RuCuAl2 [Cmme, No. 67] / MACE-MPA-0 (machine-learned potential) / atomic volume: 13.5 Å^3/atom
CdHgSSe [P3m1, No. 156], +1.5% uniaxial deformation along [11-20] / PET-OMat-S (machine-learned potential) / atomic volume: 28.6 Å^3/atom
Ni9Ga3C [P4/mmm], +1.5% biaxial strain in the (001) plane / PBE / strain perpendicular to the (001) plane: -2.006 %
NbN [Fm-3m], at 5 GPa / PBE / average vF: 8.763 10⁵ m/s
FeI3O9 [P63, No. 173] / PBE (remark: not the ground state) / atomic volume: 15.7 Å^3/atom
Mg2In2O5 [P63/mmc, No. 194], +2% isotropic strain within the (11-20) plane / r²SCAN / a: 3.483 angstrom / lattice parameter c: 23.10 angstrom / theoretical density: 5.002 g cm⁻³ / ⟨dNN⟩: 2.029 angstrom / min. In–1NN distance: 1.988 angstrom / distance from indium to the furthest atom in its first coordination sphere: 2.301 angstrom
PtV2P2Br2 [C2/m] / PBE / atomic volume: 19.0 Å^3/atom
cubic STO [Pm-3m, No. 221], lattice parameters set to BaTiO3 values / PBEsol / ⟨dNN⟩: 2.157 angstrom / mean bond length between the Sr site and its 12 nearest neighbours: 2.817 angstrom